Computed values

Task: estimate the transition-state theory on r²SCAN+rVV10 result for the reaction Hf(NMe2)4 → Hf(NMe2)3* + NMe2* (Hf(NMe2)4 = tetrakis(dimethylamido)hafnium) at a full inhibitor layer of trichloro(propyl)silane (bound by Si(nPr)Cl3 → SiC3H7* + 3 Cl*; 1.3 per nm²) on bare W(110) (1.48 nm² cell, gas at 10 Pa) (remark: not checked against measurements; from a constrained structure, not a true saddle; the inhibitors move aside, over an unknown barrier; with estimated vibrations).
Answer: activation energy of the reaction from the adsorbed state, from the local Arrhenius slope at 250 °C 0.53 eV, log10(A / s⁻¹) for the reaction from the adsorbed state at 250 °C 12.8, log10 of the forward rate constant from the adsorbed state (s⁻¹) at 250 °C 7.7, log10 of the rate constant of the reverse reaction in s⁻¹ at 250 °C 3.7 and log10(r_fwd / s⁻¹) per site at 250 °C, reverse reaction neglected 3.7

Task: estimate the transition-state theory on ωB97M-V//r²SCAN+rVV10 result for the reaction OH* + Si(nBu)(OH)3 → C4H11O3Si* + H2O (Si(nBu)(OH)3 = butyltrihydroxysilane) on amorphous Al2O3 with 7.2 OH/nm² (1.11 nm² cell, gas at 10 Pa) (remark: r2SCAN+rVV10 missed its lab check on sticking probabilities; one patch of a glass that a learned potential made; the slab has a lower form; with estimated vibrations).
Answer: activation energy of the reaction from the adsorbed state, from the local Arrhenius slope at 250 °C 0.60 eV, log10 of the forward rate constant from the adsorbed state (s⁻¹) at 250 °C 7.9, log10 of the rate constant of the reverse reaction in s⁻¹ at 250 °C 12.8 and lg of the reactive collision probability at the surface at 250 °C -0.1

Q: What does transition-state theory on rev-vdW-DF2//r²SCAN+rVV10 give for the reaction N-H* + Ru(EtCp)(dmpd) → N-Ru(dmpd)* + EtCpH (Ru(EtCp)(dmpd) = (2,4-dimethylpentadienyl)(ethylcyclopentadienyl)ruthenium) at a full inhibitor layer of acetic acid (bound by AcOH + NH2* → C2H3O2* + NH3; 4.3 per nm²), less one molecule per cell, on amorphous Si3N4 with 4.3 NH2 and 4.3 NH per nm² (1.16 nm² cell, gas at 10 Pa) (remark: not checked against measurements; a spectator ligand has slipped on or left its metal; its edge-sharing tetrahedra may be unusually reactive; one patch of a glass that a learned potential made; the slab has a lower form; with estimated vibrations)?
A: The activation energy of the reaction from the adsorbed state, from the local Arrhenius slope at 250 °C is 2.96 eV, the log10 of the forward rate constant from the adsorbed state (s⁻¹) at 250 °C is -16.1, the log10 of the rate constant of the reverse reaction in s⁻¹ at 250 °C is 8.6 and the lg of the reactive collision probability at the surface at 250 °C is -27.3.

Q: What does transition-state theory on optB88-vdW//r²SCAN+rVV10 give for the reaction [C2H3O2]* + Hf(NMe2)4 → NMe2* + [C2H3O2]Hf(NMe2)3* (Hf(NMe2)4 = tetrakis(dimethylamido)hafnium) at a full inhibitor layer of acetic acid (bound by AcOH + OH* → C2H3O2* + H2O; 4.1 per nm²) on amorphous MoO3 with 4.1 OH/nm² (model of the native oxide on Mo) (1.46 nm² cell, gas at 10 Pa) (remark: not checked against measurements; a lower path may exist; from a constrained structure, not a true saddle; includes a rearrangement of the surface; one patch of a glass that a learned potential made; the reference layer relaxed to a lower form; with estimated vibrations)?
A: The activation energy of the reaction from the adsorbed state, from the local Arrhenius slope at 250 °C is 0.24 eV and the log10 of the forward rate constant from the adsorbed state (s⁻¹) at 250 °C is 10.3.

Task: estimate the transition-state theory on rev-vdW-DF2//r²SCAN+rVV10 result for the reaction O-H* + Ru(tmm)(CO)3 → O-Ru(CO)3(tmm·H)* (Ru(tmm)(CO)3 = tricarbonyl(trimethylenemethane)ruthenium) at a full inhibitor layer of acetic acid (bound by AcOH + OH* → C2H3O2* + H2O; 3.9 per nm²), less one molecule per cell, on amorphous Ta2O5 with 4.7 OH per nm² (1.27 nm² cell, gas at 10 Pa) (remark: not checked against measurements; one patch of a glass that a learned potential made; the slab has a lower form; with estimated vibrations).
Answer: activation energy of the reaction from the adsorbed state, from the local Arrhenius slope at 250 °C 0.97 eV, log10 of the forward rate constant from the adsorbed state (s⁻¹) at 250 °C 3.3, log10 of the rate constant of the reverse reaction in s⁻¹ at 250 °C 8.4 and log10(r_fwd / s⁻¹) per site at 250 °C, reverse reaction neglected -1.5

Q: What does transition-state theory on rev-vdW-DF2//r²SCAN+rVV10 give for the reaction O-H* + Hf(NMe2)4 → O-Hf(NMe2)3* + HNMe2 (Hf(NMe2)4 = tetrakis(dimethylamido)hafnium) at a full inhibitor layer of aniline (bound by aniline + OH* → C6H6N* + H2O; 2.3 per nm²) on m-ZrO2(-111) hydroxylated with 4.5 bridging OH nm⁻² (1.33 nm² cell, gas at 10 Pa) (remark: not checked against measurements; from a constrained structure, not a true saddle; the top may be a constrained point on the way into the layer; with estimated vibrations)?
A: The activation energy of the reaction from the adsorbed state, from the local Arrhenius slope at 250 °C is 0.38 eV, the log10 of the forward rate constant from the adsorbed state (s⁻¹) at 250 °C is 8.4, the log10 of the rate constant of the reverse reaction in s⁻¹ at 250 °C is 11.6 and the lg of the reactive collision probability at the surface at 250 °C is -3.7.

Q: What does transition-state theory on ωB97M-V//r²SCAN+rVV10 give for the reaction Si(nBu)(OH)3 → C4H11O3Si* + H* (by O-H scission, opening one of the surface's Si-O bonds; Si(nBu)(OH)3 = butyltrihydroxysilane) on amorphous SiO2 with 4.1 OH/nm² (1.45 nm² cell, gas at 10 Pa) (remark: r2SCAN+rVV10 missed its lab check on sticking probabilities; one patch of a glass that a learned potential made; the slab has a lower form)?
A: The activation energy of the reaction from the adsorbed state, from the local Arrhenius slope at 250 °C is 0.89 eV, the log10 of the forward rate constant from the adsorbed state (s⁻¹) at 250 °C is 4.8, the log10 of the rate constant of the reverse reaction in s⁻¹ at 250 °C is 0.8 and the log10(r_fwd / s⁻¹) per site at 250 °C, reverse reaction neglected is 1.1.

Task: estimate the transition-state theory on r²SCAN+rVV10 result for the reaction [C4H10O3P]H* + Hf(OtBu)4 → [C4H10O3P]Hf(OtBu)3* + tBuOH (Hf(OtBu)4 = tetrakis(tert-butoxo)hafnium) at a full inhibitor layer of butylphosphonic acid (bound by BuPO3H2 + OH* → PC4H10O3* + H2O; 3.3 per nm²) on amorphous HfO2 with 6.7 OH per nm² (1.19 nm² cell, gas at 10 Pa) (remark: not checked against measurements; crowded by its periodic images; one patch of a glass that a learned potential made; with estimated vibrations).
Answer: activation energy of the reaction from the adsorbed state, from the local Arrhenius slope at 250 °C 1.32 eV, log10(A / s⁻¹) for the reaction from the adsorbed state at 250 °C 10.3 and log10 of the forward rate constant from the adsorbed state (s⁻¹) at 250 °C -2.4

Q: What does transition-state theory on optB88-vdW//r²SCAN+rVV10 give for the reaction Mo(PhEt)2 → C16H19Mo* + H* (by C-H scission; Mo(PhEt)2 = bis(ethylbenzene)molybdenum) at a full inhibitor layer of acetic acid (bound by AcOH → C2H3O* + O* + ½ H2; 3.9 per nm²) on Mo(110) (clean surface) (1.54 nm² cell, gas at 10 Pa) (remark: not checked against measurements; its electronic state is in doubt; with estimated vibrations)?
A: The activation energy of the reaction from the adsorbed state, from the local Arrhenius slope at 250 °C is 2.49 eV and the log10 of the forward rate constant from the adsorbed state (s⁻¹) at 250 °C is -11.5.

Task: estimate the transition-state theory on r²SCAN+rVV10 result for the reaction Ru(EtCp)2 → C14H17Ru* + H* (by C-H scission; Ru(EtCp)2 = bis(ethylcyclopentadienyl)ruthenium) at a full inhibitor layer of 2,2,6,6-tetramethyl-3,5-heptanedione (enol) (bound by Hthd → C11H19O2* + ½ H2; 1.9 per nm²) on Ru(0001) (clean surface) (1.57 nm² cell, gas at 10 Pa) (remark: not checked against measurements; an unconfirmed saddle; with estimated vibrations).
Answer: activation energy of the reaction from the adsorbed state, from the local Arrhenius slope at 250 °C 1.26 eV, log10(A / s⁻¹) for the reaction from the adsorbed state at 250 °C 12.8, log10 of the forward rate constant from the adsorbed state (s⁻¹) at 250 °C 0.7, log10 of the rate constant of the reverse reaction in s⁻¹ at 250 °C 12.7 and lg of the reactive collision probability at the surface at 250 °C -12.6

Q: What does transition-state theory on optB88-vdW//r²SCAN+rVV10 give for the reaction [C2H5O]* + Ru(EtCp)2 → EtCp* + [C2H5O]Ru(EtCp) (Ru(EtCp)2 = bis(ethylcyclopentadienyl)ruthenium) at a full inhibitor layer of ethanol (bound by EtOH → C2H5O* + ½ H2; 6.7 per nm²), less one molecule per cell, on clean TiN(100) surface (1.78 nm² cell, gas at 10 Pa) (remark: not checked against measurements; a lower path may exist; from a constrained structure, not a true saddle; its electronic state is in doubt; with estimated vibrations)?
A: The activation energy of the reaction from the adsorbed state, from the local Arrhenius slope at 250 °C is 5.98 eV and the log10 of the forward rate constant from the adsorbed state (s⁻¹) at 250 °C is -44.1.

Q: What does transition-state theory on rev-vdW-DF2//r²SCAN+rVV10 give for the reaction Ru(tmm)(CO)3 → Ru(tmm)(CO)2* + CO* (Ru(tmm)(CO)3 = tricarbonyl(trimethylenemethane)ruthenium) at a full inhibitor layer of 1-octanethiol (bound by OctSH → C8H17S* + ½ H2; 6.1 per nm²) on Cu(111) (clean surface) (1.48 nm² cell, gas at 10 Pa) (remark: not checked against measurements; a surface atom is drawn up, over an unknown barrier; an inhibitor lifts off the surface, over an unknown barrier; from a constrained structure, not a true saddle; includes a rearrangement of the surface; the inhibitors move aside, over an unknown barrier; with estimated vibrations)?
A: The activation energy of the reaction from the adsorbed state, from the local Arrhenius slope at 250 °C is 5.18 eV, the log10 of the forward rate constant from the adsorbed state (s⁻¹) at 250 °C is -36.9 and the lg of the reactive collision probability at the surface at 250 °C is -52.8.